Calculated properties

Formula	Symmetry	Functional	Volume [Å³/atom]
GaIn2P2As	P3m1	optB86b-vdW	25.0
In2NSb	P-4m2	PET-MAD-S 1.6 (machine-learned potential)	23.8